DFT results

MS-PBEl run on Pd₄NiCuSn₂ (Pmmm) (remark: doubtful: it includes the strain energy of another functional's geometry) finished: formation energy per atom = -0.4 eV per atom
PET-OMat-S+D3(BJ) (machine-learned potential) run on Bi₂SSeTe (Pm) finished: formation energy per atom = -0.4 eV per atom
DFT (LDA) run on MgCd₂HgS₄ (I4̄2m) (remark: doubtful: it includes the strain energy of another functional's geometry) finished: formation energy per atom = -0.8 eV per atom
DFT-PBEsol run on Fe₈Al₂Si (C2/m), FM finished: formation energy per atom = -0.3 eV per atom